Simulation summary

| compound | space group | system | functional | remark | result |
|---|---|---|---|---|---|
| IrNiSi2 | Pmn21, No. 31 | (100)-oriented surface, 6.9 Å thin film | r2SCAN | - | N(E) within ~0.2 eV of E_F 0.484 states/eV per atom |
| AlP | - | film with its surfaces parallel to the (110) planes, approx. thickness 12 Å, Sb instead of the outermost P | PBE | - | N(E) within ~0.2 eV of E_F 0.071 states/eV per atom |
| SnVS4 | P2/m, No. 10 | 2D sheet, thickness 1 layer | LDA | - | N(E) within ~0.2 eV of E_F 0.440 states/eV per atom; near-E_F spin polarization 34.34 %; largest atomic spin magnetic moment 0.693 μB |
| Ni2LaSi | R-3m, No. 166 | (11-20)-oriented surface, 6.0 Å thin film | LDA | - | N(E) within ~0.2 eV of E_F 0.997 states/eV per atom |
| hcp Lu | - | (0001)-oriented surface, 13.4 Å thin film | r2SCAN+D3(BJ) | - | N(E) within ~0.2 eV of E_F 2.169 states/eV per atom |
| PtZrGe2 | Pmn21, No. 31 | - | r2SCAN | - | N(E) within ~0.2 eV of E_F 0.380 states/eV per atom |
| RuAsN | Pmn21, No. 31 | - | PBEsol | doubtful | N(E) within ~0.2 eV of E_F 0.108 states/eV per atom |
| AlTi | P-6m2, No. 187 | (11-20)-oriented surface, 8.5 Å thin film | PBEsol | - | N(E) within ~0.2 eV of E_F 0.898 states/eV per atom |
| ReMoS4 | Pm, No. 6 | 2D sheet, thickness 1 layer | PBE+D3(BJ) | - | N(E) within ~0.2 eV of E_F 0.505 states/eV per atom |
| FeLiP | P4/nmm, No. 129 | (100)-oriented surface, 9.1 Å thin film | r2SCAN | doubtful | N(E) within ~0.2 eV of E_F 0.525 states/eV per atom |
| Ni2RuSi6 | I4/mmm, No. 139 | - | PBEsol | - | N(E) within ~0.2 eV of E_F 0.304 states/eV per atom |
| Al3NbTi2 | P-3m1, No. 164 | (10-10)-oriented surface, 15.6 Å thin film | PBE | - | N(E) within ~0.2 eV of E_F 0.781 states/eV per atom |
| WHfTe8 | P422, No. 89 | (100)-oriented surface, 13.2 Å thin film | RPBE | - | N(E) within ~0.2 eV of E_F 0.585 states/eV per atom |
| ZrHf3CN | Amm2, No. 38 | - | PBEsol | - | N(E) within ~0.2 eV of E_F 0.514 states/eV per atom; modulus of rigidity (Hill average) 106.4 GPa; Hill Young's modulus E_H 269.8 GPa; ν (Hill average) 0.268; isotropic aggregate V_P 5.393 km/s; S-wave velocity of the polycrystalline material 3.036 km/s |
| Ni2PtCoSi4 | P21/m, No. 11 | (001)-oriented surface, 7.7 Å thin film | PBE | - | N(E) within ~0.2 eV of E_F 0.467 states/eV per atom |
| rock-salt TiN | - | (001)-oriented surface, 6.4 Å thin film | PBEsol | - | N(E) within ~0.2 eV of E_F 0.403 states/eV per atom |